First-principles data

[r2SCAN] Re3B (Cmcm): E_f = -0.23 eV atom⁻¹
[r2SCAN+rVV10] cubic germanium monotelluride (remark: with spin-orbit coupling): energy relative to competing phases = 52 meV/atom
[PBEsol, with HSE06's band energies] rutile-type silicon dioxide, carriers: electrons: μn from full matrix elements, maximum over axes = 460 cm² V⁻¹ s⁻¹, electron mobility perpendicular to the c axis in a tetragonal, trigonal or hexagonal crystal = 350 cm² V⁻¹ s⁻¹, mobility of electrons along the unique axis c of a uniaxial crystal = 460 cm² V⁻¹ s⁻¹, electron weighted mobility μw (mobility × DOS mass^(3/2)) = 110 cm² V⁻¹ s⁻¹, τm (electrons) = 99 fs, magnitude of the Seebeck coefficient at an electron concentration of 10¹⁸ cm⁻³ in that model = 340 μV K⁻¹
[r2SCAN+U] Ca2FeOsO6 (Cmc21): volume per atom = 11.4 Å3/atom
[r2SCAN+rVV10] Zr3WS8 (P312): magnetization M = 0.00 Bohr magnetons per atom
[HSE06] CsTaTe3 (P63/mmc): calculated band gap Eg = 0.00 eV
[r2SCAN] Fe3CoSi4 (P1): bulk modulus = 226 GPa
[r2SCAN] Hf2Co2SnBi (P-4m2): magnetization M = 0.00 Bohr magnetons per atom
[r2SCAN] CsSiBS4 (I-4): bulk modulus = 15 GPa
[r2SCAN] CoAl3 (P63/mmc): bulk modulus = 140 GPa
[PBEsol] Ti5Cd2C3 (R-3m): rigidity modulus = 78 GPa, Young's modulus of elasticity = 197 GPa
[r2SCAN] La2Ga3AlN6 (P1): D_calc = 6.01 g/cm^3, energy relative to competing phases = 48 meV/atom, cohesion energy = 5.13 eV atom⁻¹
[r2SCAN] ZnInAlO4 (P2/m): volume per atom = 11.2 Å3/atom
[r2SCAN, Reuss's bound at 300 K] CuBe3AlO5 (R3m): r2SCAN Reuss-averaged bulk modulus at 300 K = 199.0 GPa
[Boltzmann equation in r2SCAN+U, with K's mass set to 85.5] KAlV3O8 (Cm), temperature: 300, mass of: K, mass: 85.5 (remark: without scattering by spins): lattice thermal conductivity along the b axis at 300 K (BTE, r2SCAN+U) with the atomic mass of one element modified = 9.78 W/(m·K), phonon thermal conductivity in the c direction at 300 K from the BTE with r2SCAN+U force constants and an artificial mass for one element = 3.43 W/(m·K)
[r2SCAN] TlPb6BiNiSi6O21 (R32) (remark: without scattering by spins): r2SCAN-BTE κl ∥ a at 300 K = 0.61 W/(m·K), κ_lat,b (300 K, BTE, r2SCAN) = 0.61 W/(m·K), lattice thermal conductivity κL in the c direction at 300 K from the phonon BTE with the r2SCAN functional = 0.86 W/(m·K), Tr(κL)/3 of the isotopically pure material at 300 K (BTE, r2SCAN functional) = 0.69 W/(m·K), lattice contribution to the thermal conductivity at 300 K, maximized over direction (Boltzmann equation, r2SCAN functional) = 0.86 W/(m·K)
[r2SCAN+U with independent particles and G0W0's gap] ilmenite-type CuVO3 (R-3), gap: G0W0, wavelength: 589, thickness: 30: polarization anisotropy of the absorption onset = 0.09 eV, absorption coefficient at 589 nm = 57.06 per μm, theoretical maximum solar cell efficiency for a film 30 nm thick = 9.4 %, IPA optical dielectric constant = 22.36
[r2SCAN, from the Fermi surface] MoRe3C2 (P-6m2): ⟨ħω_p⟩ = 4.20 eV
[PBEsol] Ba3Al4O9 (P-31c): volume per atom = 17.0 Å3/atom
[HSE06] Ra2Pb (Pnma): E_f = -0.52 eV atom⁻¹
[r2SCAN] RhPO4 (Cmcm): electronic dielectric constant used for the polaron calculation = 4.87, total (electronic + ionic) dielectric constant used for polaron modeling = 7.7
[r2SCAN] erbium borate (ErBO3) (P-1), (100) facet: surface energy per unit area = 1.13 J/m²
[r2SCAN] Al2ZrTi2Si2O13 (P312): D_calc = 3.71 g/cm^3, cohesion energy = 6.67 eV atom⁻¹
[r2SCAN] CuMo2O7 (C2): volume per atom = 13.6 Å3/atom